Simulation summary

baddeleyite (zirconium oxide), interstitial Ta atom by HSE06 => distance from the Ta atom to its nearest neighbour, O (charge 0) 2.05 Å
α-NbO2 in I41/a, interstitial Ta by HSE06 (remark: this charge state isn't settled) => distance from the Ta atom to its nearest neighbour, O (charge +3) 2.11 Å, distance from the Ta atom to its nearest neighbour, O (charge +1) 2.11 Å